Calculated properties

crystal & space group & method & calculated electronic band gap [eV] \\
\hline
Na$_{5}$CoF$_{8}$ & Cmmm & r2SCAN+U & 2.58 \\
La$_{3}$Pd$_{7}$Ga$_{2}$ & I4/mmm & r2SCAN & 0.00 \\
KFeVS3 & P21/m & r2SCAN & 0.33 \\
Li$_{2}$AgRhCl$_{6}$ & R3 & HSE06 & 2.96 \\